DFT results

[DFT (r2SCAN)] Pca21-phase HfO2 with lanthanum on 6.25% of its cation sites, 1.56% of its O sites vacant to compensate and a further 1.56% vacant without compensation, fully relaxed, one Hf30La2O62 SQS, uniform shift-across (SA) switching path through Pbcm, O passing through the cation planes (remark: not checked against measurements; an electronic state is unsure): ½ΔP on switching, c-axis component = 71.7 μC/cm²